According to r²SCAN+rVV10, an ordered Hg0.5Zn0.5Te(001) slab (No. 115) (remark: may be polar) has a surface energy of 1.10 J/m2.
According to r²SCAN, anti-Ruddlesden–Popper Ba4As2O (No. 139) has a magnetic moment of 0.00 μB/atom.
According to HSE06, Pb(C3H2O2N3)Br·H2O (Pna21) has a formation energy of -0.57 eV/atom.
At the r²SCAN level, the (331) surface of Zn4TeS3 (P-43m) shows a surface energy of 0.54 J/m2.
At the r²SCAN level, Mn5Al (No. 65) (remark: the magnetic order is undecided) shows a magnetic moment of 0.33 μB/atom.
At the r²SCAN+rVV10 level, CaCd4Te5 (No. 119) shows a shear modulus of 5 GPa and a Young's modulus of 15 GPa.
According to r²SCANh, Ta3O7F (No. 65) has a formation energy of -3.18 eV/atom.
At the G₀W₀@r²SCAN level, LaTa2O6 (C2/m) shows a narrowing of the bands at the Fermi level by G0W0 from r2SCAN of -13 %, an occupied bandwidth by G0W0 from r2SCAN of 1.19 eV and a quasiparticle weight Z at the Fermi level by G0W0 from r2SCAN of 0.636.